First-principles data

## MgVZn6 (P4/mmm)
r²SCAN results
V 3d projected DOS at the Fermi level (states/eV per V atom): 0.86
Zn 3d projected DOS at the Fermi level (states/eV per Zn atom): 0.007

## Ti5Ru4Cu (P4/mmm)
r²SCAN results
Ti 3d projected DOS at the Fermi level (states/eV per Ti atom): 0.66
Ru 4d projected DOS at the Fermi level (states/eV per Ru atom): 0.17
Cu 3d projected DOS at the Fermi level (states/eV per Cu atom): 0.29

## LaNb<sub>8</sub>O<sub>14</sub> (lanthanum niobium oxide) (Pbam)
r²SCAN results
La 5d projected DOS at the Fermi level (states/eV per La atom): 0.085
La 4f projected DOS at the Fermi level (states/eV per La atom): 0.14
Nb 4d projected DOS at the Fermi level (states/eV per Nb atom): 0.36
O 2p projected DOS at the Fermi level (states/eV per O atom): 0.038

## Sc<sub>3</sub>RhC<sub>4</sub> (scandium rhodium carbide) (Immm)
r²SCAN results
Sc 3d projected DOS at the Fermi level (states/eV per Sc atom): 0.34
Rh 4d projected DOS at the Fermi level (states/eV per Rh atom): 0.40
C 2p projected DOS at the Fermi level (states/eV per C atom): 0.22